Computed values

With DFT-HSE06, we obtain for N-decorated O vacancy near the interface of amorphous Al2O3 on amorphous In3GaZn2O8 (z = 0.6 Å into amorphous In3GaZn2O8, with z = 0 at interface 2) (remark: one site in one model; the glass itself may hold the carrier; this method missed its lab check) a trap energy ET − EV for the +1/0 transition, with respect to the a-In3GaZn2O8 valence band of 1.66 eV and a trap energy ET − EV for the 0/-1 transition, with respect to the a-In3GaZn2O8 valence band of 1.72 eV.
With HISS, we obtain for In vacancy decorated with 3 H atoms near the amorphous HfO2/amorphous In3GaZn2O8 interface (z = 3.2 Å into amorphous In3GaZn2O8, with z = 0 at interface 1) (remark: one site in one model; the same calculation in HSE06 missed its lab check) a trap energy ET − EV for the +2/0 transition, with respect to the a-In3GaZn2O8 valence band of 1.00 eV.